We ran G0W0@ωB97X-D3(BJ)//ωB97X-D3(BJ) on gaseous SiHEt2 (name: diethylhydridosilicon) (remark: not checked against measurements) and found that its E_B of occupied level 1 (numbered from the HOMO, degenerate levels grouped) is 7.8 eV, its E_B of occupied level 2 (numbered from the HOMO, degenerate levels grouped) is 10.6 eV, its E_B of occupied level 3 (numbered from the HOMO, degenerate levels grouped) is 11.1 eV, its E_B of occupied level 4 (numbered from the HOMO, degenerate levels grouped) is 11.3 eV, its E_B of occupied level 5 (numbered from the HOMO, degenerate levels grouped) is 12.7 eV and its E_B of occupied level 6 (numbered from the HOMO, degenerate levels grouped) is 13.2 eV.
When gaseous Mg(EtCp)(OH) (name: (ethylcyclopentadienyl)(hydroxo)magnesium) is calculated with G0W0@ωB97X-D3(BJ)//ωB97X-D3(BJ), the E_B of occupied level 1 (numbered from the HOMO, degenerate levels grouped) is 8.6 eV.
We ran G0W0@ωB97X-D3(BJ)//ωB97X-D3(BJ) on gaseous BBr3(SMe2) (name: tribromo(dimethyl sulfide)boron) and found that its E_B of occupied level 1 (numbered from the HOMO, degenerate levels grouped) is 9.6 eV, its E_B of occupied level 2 (numbered from the HOMO, degenerate levels grouped) is 10.0 eV, its E_B of occupied level 3 (numbered from the HOMO, degenerate levels grouped) is 10.2 eV, its E_B of occupied level 4 (numbered from the HOMO, degenerate levels grouped) is 10.6 eV, its E_B of occupied level 5 (numbered from the HOMO, degenerate levels grouped) is 11.7 eV and its E_B of occupied level 6 (numbered from the HOMO, degenerate levels grouped) is 12.8 eV.
We ran G0W0@ωB97X-D3(BJ)//ωB97X-D3(BJ) on gaseous POF (name: fluorooxophosphorus) and found that its E_B of occupied level 1 (numbered from the HOMO, degenerate levels grouped) is 12.2 eV, its E_B of occupied level 2 (numbered from the HOMO, degenerate levels grouped) is 13.8 eV, its E_B of occupied level 3 (numbered from the HOMO, degenerate levels grouped) is 16.6 eV and its E_B of occupied level 4 (numbered from the HOMO, degenerate levels grouped) is 17.4 eV.
When gaseous InHBr2 (name: dibromohydridoindium) is calculated with G0W0@ωB97X-D3(BJ)//ωB97X-D3(BJ), the E_B of occupied level 1 (numbered from the HOMO, degenerate levels grouped) is 10.7 eV.
When gaseous InCl2(OH) (name: dichloro(hydroxo)indium) is calculated with G0W0@ωB97X-D3(BJ)//ωB97X-D3(BJ), the E_B of occupied level 1 (numbered from the HOMO, degenerate levels grouped) is 11.8 eV.
We ran G0W0@ωB97X-D3(BJ)//ωB97X-D3(BJ) on gaseous CF3CH2CH3 (name: 1,1,1-trifluoropropane) and found that its E_B of occupied level 1 (numbered from the HOMO, degenerate levels grouped) is 13.3 eV, its E_B of occupied level 2 (numbered from the HOMO, degenerate levels grouped) is 13.6 eV, its E_B of occupied level 3 (numbered from the HOMO, degenerate levels grouped) is 13.9 eV, its E_B of occupied level 4 (numbered from the HOMO, degenerate levels grouped) is 15.1 eV, its E_B of occupied level 5 (numbered from the HOMO, degenerate levels grouped) is 15.1 eV and its E_B of occupied level 6 (numbered from the HOMO, degenerate levels grouped) is 15.4 eV.
When gaseous Al(OAc) (name: (acetato)aluminium) is calculated with G0W0@ωB97X-D3(BJ)//ωB97X-D3(BJ), the E_B of occupied level 1 (numbered from the HOMO, degenerate levels grouped) is 8.3 eV.